DFT results

compound & symmetry & system & method & remark & formation energy per atom [eV/atom] \\
\hline
Nb2B3 & Cmcm & - & r2SCAN-L & doubtful: it includes the strain energy of another functional's geometry & -0.75 \\
InAu₃Cu₃Ag & No. 187 & superlattice with 1/1 periodicity & HSE06 hybrid DFT & doubtful: it includes the strain energy of another functional's geometry & -0.05 \\
Co₂TiAsP & No. 156 & superlattice with 1/1 periodicity & SevenNet-l3i5 (machine-learned potential) & - & -0.69 \\
Al₂PdNiMg₄ & No. 187 & superlattice with 1/1 periodicity & MACE-MPA-0 (machine-learned potential) & - & -0.35 \\
ordered ScTe₀.₅Se₀.₅ & No. 160 & - & r2SCAN meta-GGA & - & -1.58 \\
Sc2Ru & P4/mmm & - & vdW-DF-cx & doubtful: it includes the strain energy of another functional's geometry & -0.41 \\
VMoNi4 & Pmmm & 1 + 1 superlattice & optB86b-vdW & - & -0.18 \\
Ga₂Ni₂IrRuLi₂ & No. 115 & superlattice with 1/1 periodicity & RPA@r2SCAN & - & -0.25 \\
PbZrCaBaO₆ & No. 8 & superlattice with 1/1 periodicity & r2SCAN meta-GGA & - & -2.77 \\
PbCdAs₂ & No. 122 & - & DFT (PBEsol) & - & 0.07 \\
Al₄NiPtAgCo & No. 25 & superlattice with 2/2 periodicity & r2SCAN meta-GGA & doubtful: it includes the strain energy of another functional's geometry & -0.56 \\
Pd2AlCu & P4/mmm & 1 + 1 superlattice & SevenNet-0 (machine-learned potential) & - & -0.61 \\
Mg2CrMoN4 & P-6m2 & 1 + 1 superlattice & RPA@r2SCAN & - & -0.85 \\
Bi₂NbTaTi₂ & No. 99 & superlattice with 1/1 periodicity & rev-vdW-DF2 & doubtful: it includes the strain energy of another functional's geometry & 0.03 \\
Ti₂CdSi & No. 166 & - & r2SCAN meta-GGA & - & -0.11 \\
LiMgYAg & I-4m2 & 3 + 3 superlattice & PET-OMAD-S (machine-learned potential) & - & -0.11 \\
SrCoPdGa & P21/m & 2 + 2 superlattice & MACE-MPA-0 (machine-learned potential) & - & -0.39 \\
GaCoRhMn & No. 216 & - & DFT-LDA & - & -0.28 \\
AlScTe₃ & No. 25 & superlattice with 2/2 periodicity & r2SCAN meta-GGA & - & -0.81 \\
CuMoNb₂ & No. 123 & - & BEEF-vdW & - & 0.02 \\
TaSe₂ & No. 166 & - & rVV10 & - & -0.71 \\
SnTi₄Sb & No. 187 & superlattice with 1/1 periodicity & AM05 & doubtful: it includes the strain energy of another functional's geometry & -0.42 \\
In2SeS & P2/m & 1 + 1 superlattice & r2SCAN+D4 & - & -0.69 \\
Zr2Ti2TeSSe6 & Pm & 1 + 1 superlattice & rev-vdW-DF2 & - & -1.20 \\